First-principles data

fluorinated monoclinic HfO2(001), with 7.6 bridging F per nm², surface Hf atom (bonded to 5 O and 2 F, and to O of the adsorbate; 1.4 Å below the adsorbate-free surface's top heavy atom) beside adsorbed atomic O, coverage 0.95 per nm² by r2SCAN+rVV10 (remark: one of several forms of this termination; the surface is metastable, as it has a lower form) => length of the shortest hafnium–oxygen bond 2.09 Å, Hf-O bond length (max) 2.27 Å, length of the shortest hafnium–fluorine bond 2.10 Å, Hf-F bond length (max) 2.14 Å, length of the Hf-O bond to the adsorbed species 2.07 Å